Simulation summary

compound & space group & lab value & method & result \\
\hline
Bi2CF2 & #164 & - & DFT (r2SCAN) & shear modulus (Hill average) 31.60 GPa; Young's modulus (Hill average) 83.62 GPa; elastic constant C11 139.0 GPa; elastic constant C12 88.70 GPa; elastic constant C13 54.19 GPa; elastic constant C33 82.87 GPa \\
Pb2MgSn2Te5 & R-3m & - & PET-OMat-S (machine-learned potential) & shear modulus (Hill average) 18.30 GPa; Young's modulus (Hill average) 47.42 GPa; elastic constant C11 59.34 GPa; elastic constant C12 24.63 GPa; elastic constant C13 30.93 GPa; elastic constant C33 55.88 GPa \\
Co3Pt4Cu5 & #156 & - & SevenNet-0 (machine-learned potential) & shear modulus (Hill average) 38.03 GPa; Young's modulus (Hill average) 105.7 GPa; elastic constant C11 269.2 GPa; elastic constant C12 168.7 GPa; elastic constant C13 94.89 GPa; elastic constant C33 216.9 GPa \\
GaBN2 & #160 & - & PET-OMAD-S (machine-learned potential) & shear modulus (Hill average) 135.8 GPa; Young's modulus (Hill average) 343.2 GPa; elastic constant C11 383.8 GPa; elastic constant C12 173.8 GPa; elastic constant C13 112.7 GPa; elastic constant C33 644.0 GPa \\
Hf2TaNbCr8 & #115 & - & MACE-MPA-0 (machine-learned potential) & shear modulus (Hill average) 70.79 GPa; Young's modulus (Hill average) 190.2 GPa; elastic constant C11 303.0 GPa; elastic constant C12 141.2 GPa; elastic constant C13 164.8 GPa; elastic constant C33 279.7 GPa \\
Ti4Ge2SnPb & #10 & - & MACE-MPA-0 (machine-learned potential) & shear modulus (Hill average) 20.55 GPa; Young's modulus (Hill average) 57.08 GPa; Poisson's ratio (Hill average) 0.389; longitudinal speed of sound in a polycrystal 3.969 km/s; transverse speed of sound in a polycrystal 1.694 km/s; elastic Debye temperature 212.9 K \\
In2AlSbAs2 & #164 & - & PET-OMAD-S (machine-learned potential) & shear modulus (Hill average) 24.12 GPa; Young's modulus (Hill average) 64.25 GPa; elastic constant C11 100.4 GPa; elastic constant C12 45.33 GPa; elastic constant C13 48.55 GPa; elastic constant C33 87.77 GPa \\
K2ZrF6 & P-62m & - & PET-OMat-S (machine-learned potential) & shear modulus (Hill average) 23.66 GPa; Young's modulus (Hill average) 61.17 GPa; elastic constant C11 83.83 GPa; elastic constant C12 38.21 GPa; elastic constant C13 20.05 GPa; elastic constant C33 118.9 GPa \\
Co5Pd3 & R3m & - & EAM (force field) & shear modulus (Hill average) 60.97 GPa; Young's modulus (Hill average) 164.6 GPa; elastic constant C11 283.8 GPa; elastic constant C12 141.1 GPa; elastic constant C13 124.0 GPa; elastic constant C33 297.5 GPa \\
Nb4CoPt3Al4 & #6 & - & MACE-MPA-0 (machine-learned potential) & shear modulus (Hill average) 52.34 GPa; Young's modulus (Hill average) 144.1 GPa; Poisson's ratio (Hill average) 0.376; longitudinal speed of sound in a polycrystal 5.169 km/s; transverse speed of sound in a polycrystal 2.302 km/s; elastic Debye temperature 308.6 K \\
Fe3CoMnNi & #99 & - & PET-OMat-S (machine-learned potential) & shear modulus (Hill average) 52.80 GPa; Young's modulus (Hill average) 144.2 GPa; elastic constant C11 205.7 GPa; elastic constant C12 176.6 GPa; elastic constant C13 164.7 GPa; elastic constant C33 196.0 GPa \\
cubic MoC & #225 & MoC (hexagonal): Poisson's ratio = 0.204 & MACE-MPA-0 (machine-learned potential) & shear modulus (Hill average) 130.5 GPa; Young's modulus (Hill average) 347.3 GPa; energy relative to the WC type structure 251.2 meV/atom; Poisson's ratio (Hill average) 0.331; longitudinal speed of sound in a polycrystal 7.712 km/s; transverse speed of sound in a polycrystal 3.878 km/s \\